Simulation summary

Calculations on AlCu₂Ta (space group P6₃/mmc) with EAM (force field) yield a lowest optical phonon at the zone centre (negative if imaginary) of 70.29 cm⁻¹.